monoclinic AtBrMg (space group C2/m), ultrathin sheet, thickness of 2 layers / rVV10 / conduction band minimum below the vacuum level 3.34 eV